rocksalt gadolinium monosulfide was studied in r²SCAN+rVV10, where its mean atomic volume equals 21.6 Å³/atom.